Compound & Symmetry & Case & Theory & Result \\
\hline
Ge5SSe4 & I4/mmm & - & r²SCAN & density 5.434 g/cm³; mean distance to the nearest neighbour 2.730 Å; lattice constant a 3.947 Å; lattice constant c 27.90 Å; mean distance from the Ge site to its 6 nearest neighbours 2.791 Å \\
HfSn2SiO8 & Cmm2 & - & PBEsol & static permittivity 15 \\
YGe3 & Pm-3m & - & HSE06 & Poisson's ratio (Hill average) 0.306; longitudinal speed of sound in a polycrystal 4.359 km/s; transverse speed of sound in a polycrystal 2.302 km/s; elastic Debye temperature 282.9 K \\
MgAg2SnS4 & P-42m & - & PBEsol & volume 23 Å³ per atom \\
CaGeTe2 & R-3m & at 4 GPa & PET-OMat-S (machine-learned potential) & volume 28 Å³ per atom \\
TiNbCoAl5 & P4/mmm & - & r²SCAN+rVV10 & volume 15 Å³ per atom \\
Al4BAs5 & R3m & - & r²SCAN & hole mass (harmonic mean over directions) 0.214 m_e \\
Fe2Se3 & R-3c & - & PBEsol+DMFT & theoretical band gap 0.0 eV \\